Simulation summary

Calculations on Gd₂BeO₄ (space group Pnma) with DFT-r2SCAN yield a density of 6.93 g/cm³, an energy above competing phases of 100 meV/atom and a cohesive energy of 6.72 eV/atom.
With DFT-PBE, we obtain for ScPtSi (space group P-62m) a density of 9.03 g/cm³, an energy above competing phases of 43 meV/atom, a cohesive energy of 5.89 eV/atom and a states at Fermi level of 0.44 per eV per atom.
With r2SCAN+rVV10, we obtain for TaMoCl₇ (space group P4₂/mmc) a largest altermagnetic splitting of 0.57 eV, a mean altermagnetic splitting of 0.224 eV and a lead of the best altermagnetic order over the best other of 64.4 meV per magnetic atom.
With DFT-r2SCAN, we obtain for FeBe₃ (space group P4̄m2) a density of 4.02 g/cm³, an energy above competing phases of 40 meV/atom, a cohesive energy of 4.15 eV/atom and a states at Fermi level of 0.31 per eV per atom.
Calculations on V₂GaB₂ (space group Pmmn) with DFT-r2SCAN yield a bulk modulus of 208 GPa.
With DFT-r2SCAN, we obtain for WOsB₄ (space group P6̄m2) a shear modulus of 247 GPa and a Young's modulus of 594 GPa.
Calculations on Ge₂AsTe₂ (space group R3̄m) with r2SCAN+rVV10 yield a net moment of 0.00 μB per atom.
Calculations on EuPS₃ (space group P2₁/c) with DFT-PBE yield an energy of formation of -1.11 eV per atom.
With DFT-PBE, we obtain for monoclinic Li₂ZrO₃ an energy of formation of -2.73 eV per atom. Measurements on it find a formation enthalpy of -1762.3 kJ/mol (298 K).
Calculations on CoRhIr₂ (space group P4/mmm) with DFT-r2SCAN yield a net moment of 0.52 μB per atom.
Calculations on Zr2Co3Bi2 (space group P-4m2) with DFT-r2SCAN yield a net moment of 0.42 μB per atom.
With DFT-r2SCAN, we obtain for InSnTe (space group R-3m) a volume of 37.1 Å³ per atom.